{"formula": "intermetallic CuAu8Zn2", "sg": "No. 12", "xc": "r²SCAN", "free-carrier plasma frequency [eV]": 7.46, "vF,rms [×10⁵ m/s]": 11.5, "product of electrical resistivity ρ and carrier mean free path λ [×10⁻¹⁶ Ω m²]": 10.6, "minimum plasma frequency [eV]": 7.22, "max. plasma freq. [eV]": 7.68, "product of bulk resistivity and mean free path (ρ0λ) along the optimal axis [×10⁻¹⁶ Ω m²]": 9.98}
{"formula": "intermetallic Sr2LaZn3", "sg": "No. 65", "xc": "r²SCAN", "free-carrier plasma frequency [eV]": 3.09, "vF,rms [×10⁵ m/s]": 3.89, "product of electrical resistivity ρ and carrier mean free path λ [×10⁻¹⁶ Ω m²]": 21.7, "minimum plasma frequency [eV]": 2.18, "max. plasma freq. [eV]": 3.53, "product of bulk resistivity and mean free path (ρ0λ) along the optimal axis [×10⁻¹⁶ Ω m²]": 16.4}